Simulation summary

Crystal & Space group & Case & Functional & Remark & Electron band mass [m_0] \\
\hline
InSc$_5$N$_6$ & No. 8 & - & WC & - & 0.52 \\
Al$_6$P$_3$As$_2$Sb & No. 5 & applied [010]–[001] shear of +3.6% & PBE+D3(BJ) & - & 0.29 \\
LaYNb$_2$O$_8$ & No. 5 & - & PBE & doubtful & 1.47 \\
Cd4HgS5 & P3m1 & - & PBEsol+D3(BJ) & - & 0.10 \\
VFeP & No. 216 & - & SCAN & - & 0.47 \\
YAlN$_2$ & No. 115 & - & PBEsol & - & 0.29 \\
cubic calcium difluoride & - & - & LDA & - & 0.55 \\
GaAl$_2$PAs$_2$ & No. 156 & [0001] axis strained uniaxially by -1.5% & PBE & - & 0.10 \\
B3N2P & Cm & +2.4% uniaxial strain along [010], other dimensions held & PBEsol & - & 0.48 \\
rhombohedral tetraaluminium tricarbide & No. 166 & +3% equibiaxial strain in (0001), other strain components zero & WC & doubtful & 0.32 \\
Sb$_2$O$_2$ClBr & - & isolated sheet & LDA & - & 0.25 \\
LuH3O3 & P63 & +1.5% biaxial strain in the (11-20) plane & PBE & - & 0.45 \\
W2SSe3 & - & sheet, +3% uniaxial strain in its plane, at right angles to a shortest lattice vector, other dimensions held & SCAN & - & 0.28 \\
LiAuO$_2$ & No. 15 & - & LAK & - & 0.96 \\
thallium monoiodide & No. 216 & - & PBE & - & 0.70 \\
WMo$_3$Se$_2$Te$_6$ & No. 156 & - & PBE & - & 0.81 \\
WMoSSe$_3$ & No. 156 & [11$\bar{2}$0] axis strained uniaxially by -1% & LDA & doubtful & 0.52 \\
GaSc$_5$N$_6$ & No. 38 & under biaxial strain of -0.5% in the (001) plane & r2SCAN & - & 0.52 \\
potassium trifluorostannate(II) & No. 221 & - & WC & - & 0.39 \\
KBiSn$_2$O$_6$ & No. 225 & - & r2SCAN & - & 0.29 \\
InGa$_3$N$_4$ & No. 7 & - & vdW-DF-cx & - & 0.10 \\
Al$_2$InGaO$_6$ & No. 146 & - & LDA & - & 0.33 \\
CsCl-type caesium auride & - & [001] axis strained uniaxially by -2.4% & PBE & - & 0.27 \\
ScSbSe$_2$Te & No. 160 & [1$\bar{1}$00] axis strained uniaxially by +1.5% & r2SCAN+rVV10 & - & 0.71 \\